Simulation summary

crystal, symmetry, system, functional, remark, ΔHf [eV per atom], experiment
tungsten trisulfide, "Pm-3m, No. 221", -, DFT (PBE), -, -0.02, -
YGa2AlP4, "Pm, No. 6", -, AM05, doubtful: it includes the strain energy of another functional's geometry, -0.48, -
VMoN2, R-3m, -, SevenNet-0 (machine-learned potential), -, -0.66, -
potassium hexabromoselenate, "Fm-3m, No. 225", -, DFT (PBEsol), -, -1.07, -
copper gallium telluride, "R3m, No. 160", -, DFT (PBEsol), -, -0.19, CuGaTe2 (I-42d): formation enthalpy -168.2 kJ/mol
cubic perovskite SrNbO3, Pm-3m, -, MACE-MPA-0 (machine-learned potential), -, -2.91, -
AlB5Sb6, "Amm2, No. 38", -, PBE+D3, -, 0.89, -
lanthanum yttrium oxide, "P3m1, No. 156", -, DFT (PBE), -, -3.39, -
Ca2CrO2Cl2, I4/mmm, -, DFT (PBEsol), not the ground state, -2.29, -
B2 MgAg, "Pm-3m, No. 221", -, DFT (PBEsol), -, -0.25, "formation enthalpy -9.2 kcal/mol, or -0.199 eV/atom (298 K)"
FeCoPtMn, Pmmm, -, SevenNet-0 (machine-learned potential), not the ground state, -0.08, -
scheelite-type rubidium pertechnetate, -, -, DFT (LDA), -, -2.11, -
InAu7O4, "C2/m, No. 12", -, MACE-MPA-0 (machine-learned potential), -, -0.12, -
FePtNi2, "Cmmm, No. 65", -, DFT (PBEsol), -, -0.08, -
Cu2ZnTiSe4, "I-42m, No. 121", -, DFT (r2SCAN), -, -0.72, -
PtSSe, -, sheet, DFT (PBEsol), -, -0.37, -